Calculated properties

| formula | space group | system | functional | remark | result |
|---|---|---|---|---|---|
| zinc-blende GaAs | F-43m | gallium–boron complex (Ga_As–B_Ga), q = +1, S = 1/2, approximate Cs symmetry | r2SCAN on HSE06 geometries | probably depends on the cell's size | N↑ − N↓ summed over all As atoms 0.43 electrons; N↑ − N↓ summed over all B atoms -0.01 electrons; N↑ − N↓ summed over all Ga atoms 0.57 electrons |
| rutile GeO2 | P42/mnm | As on Ge's site next to interstitial H, charge +1, spin 1/2, about C1 symmetry | HSE06 | this charge is never the stable one | N↑ − N↓ summed over all As atoms 0.32 electrons; N↑ − N↓ summed over all Ge atoms 0.05 electrons; N↑ − N↓ summed over all H atoms 0.00 electrons; N↑ − N↓ summed over all O atoms 0.63 electrons |
| wurtzite GaN | P63mc | As on N's site next to Mg on Ga's site, charge 0, spin 1/2, about C3v symmetry | HSE06 | - | N↑ − N↓ summed over all As atoms 0.53 electrons; N↑ − N↓ summed over all Ga atoms 0.06 electrons; N↑ − N↓ summed over all Mg atoms 0.06 electrons; N↑ − N↓ summed over all N atoms 0.36 electrons |